crystal; system; theory; remark; result
clean (111) facet of Cu; inhibitor layer of FC6H4NH2 (bound by FC6H4NH2 → C6H5NF* + ½ H2), simulation cell cross-section 1.48 nm²; optB88-vdW//r²SCAN+rVV10; "r2SCAN+rVV10 missed its lab check on layers' densities and losses; the full layer is unfavourable at 200 °C and 100 Pa"; saturation coverage (until sites run out or further molecules gain over 0.5 eV less than the first) 5.4 molecules per nm²
non-crystalline Al2O3 with 7.2 surface OH groups per square nanometer; inhibitor layer of bis(dimethylamino)dimethylsilane (bound by SiMe2(NMe2)2 + H* → SiC4H12N* + C2H7N), simulation cell cross-section 1.11 nm²; optB88-vdW//r²SCAN+rVV10; "r2SCAN+rVV10 missed its lab check on layers' densities and losses; one patch of a glass that a learned potential made; the full layer is bonded otherwise than a lone molecule; the slab has a lower form"; saturation coverage (until sites run out or further molecules gain over 0.6 eV less than the first) 1.8 molecules per nm²
clean (110) facet of W; inhibitor layer of CF3C2H4SH (bound by CF3C2H4SH → C3H4SF3* + ½ H2), simulation cell cross-section 1.48 nm²; rev-vdW-DF2//r²SCAN+rVV10; "r2SCAN+rVV10 missed its lab check on layers' densities and losses; its electronic state is in doubt"; saturation coverage (until sites run out or further molecules gain over 2.0 eV less than the first) 6.1 molecules per nm²
methylated amorphous SiO2 (a model of SiOCH), with 2.8 Si-CH3 and 1.4 OH per nm²; inhibitor layer of pivalic acid (bound by tBuCOOH + OH* → C5H9O2* + H2O), 1.45 nm² cell; rev-vdW-DF2//r²SCAN+rVV10; "r2SCAN+rVV10 missed its lab check on layers' densities and losses; another form might fill its gaps; one patch of a glass that a learned potential made; the slab may have a lower form; this layer may not form"; saturation coverage (until sites run out or further molecules gain over 0.6 eV less than the first) 0.7 molecules per nm²
clean (110) facet of Mo; inhibitor layer of butanal (bound by butanal → C4H7O* + ½ H2), simulation cell cross-section 1.54 nm²; RPBE//r²SCAN+rVV10; r2SCAN+rVV10 missed its lab check on layers' densities and losses; saturation coverage (until sites run out or further molecules gain over 1.9 eV less than the first) 5.2 molecules per nm²
amorphous HfO2 with 6.7 OH per nm²; inhibitor layer of diethyl disulfide (bound by Et2S2 → Et2S2*), 1.19 nm² cell; rev-vdW-DF2//r²SCAN+rVV10; "r2SCAN+rVV10 missed its lab check on layers' densities and losses; one more molecule would fit; one patch of a glass that a learned potential made; this layer may not form"; saturation coverage (until sites run out or further molecules gain over 0.5 eV less than the first) 0.8 molecules per nm²
TiN(100) (clean surface); inhibitor layer of (dimethylamino)trimethylsilane (bound by SiMe3(NMe2) → SiC5H14N* + ½ H2), simulation cell cross-section 1.78 nm²; RPBE//r²SCAN+rVV10; "r2SCAN+rVV10 missed its lab check on layers' densities and losses; its electronic state is in doubt; this layer may not form"; saturation coverage (until sites run out or further molecules gain over 0.5 eV less than the first) 1.7 molecules per nm²